According to LDA, a (001) slab of rock-salt HfN in Fm3̄m, #225 (4.5 Å film) has a density of states within about 0.2 eV of the Fermi level of 0.483 states/eV per atom.

According to PBEsol, Pb substituting for In in Cu3In2AlO6 in C2/m (1 in 6) has a lattice constant a of 11.57 Å, a lattice constant b of 3.160 Å, a lattice constant c of 9.498 Å, a mean distance from the doped site to its 6 nearest neighbours of 2.328 Å and a change in volume per atom of 2.406 %.